First-principles data

[r2SCAN] Th2SbTe [R-3m, #166]: ΔH_f = -1.14 eV atom⁻¹